Computed values

| Formula | Space group | System | Method | Remark | Barrier to splitting gaseous CH4 in the try's functional [eV] | Barrier to splitting adsorbed CH4 in the try's functional [eV] | Transition-state energy for splitting CH4 in the try's functional [eV] |
|---|---|---|---|---|---|---|---|
| Gd4NiHf2O12 | P-1 | (02-1) surface | r²SCAN | on (02−1), C next to Ni, H to Ni and O | 0.50 | 0.69 | 0.50 |
| Ti6Sc2Co2Sr15O35 | P-1, triclinic | (0 0 1) facet | r²SCAN | on (001), C next to Sr, H to O and Sr | 0.55 | 0.70 | 0.55 |